Computed values

ordered MgSn0.5Ge0.5N2 (#7) by HSE (remark: doubtful: it includes the strain energy of another functional's geometry) => mixing energy relative to MgGeN2 and MgSnN2 in the Pna21 structure 5.757 meV atom⁻¹